* Sc3PtGa5 intermetallic (space group P-62m, No. 189): SCAN+rVV10 density of states within about 0.2 eV of the Fermi level 0.225 states/eV per atom
* Sn2CrTe2F2 (space group P-4m2, No. 115): DFT (LDA) (remark: not the ground state) net magnetic moment 0.00 μB per atom